SevenNet-0+D3(BJ) (machine-learned potential) run on Cs6TeSF2 in #225 finished: formation energy = -1.7 eV/atom